Q: What does PBEsol ΔSCF on r2SCAN+rVV10 geometries give for a surface Si atom (bonded to 3 Si, and to Si of the adsorbate; 0.2 Å below the adsorbate-free surface's top heavy atom) beside the adsorbed product of the step SiMe3(NMe2) → SiMe3* + NMe2* on clean (100) surface of silicon with p(2×2) ordering of buckled dimers (0.85 nm⁻² coverage) (remark: its lab check passed, but had no case like this; the product may have lower forms)?
A: The Si 2p3/2 XPS binding energy referred to the vacuum level of the surface before adsorption and calibrated to a single measured peak is 104.28 eV and the XPS chemical shift of Si 2p3/2 from the substrate component is -0.06 eV.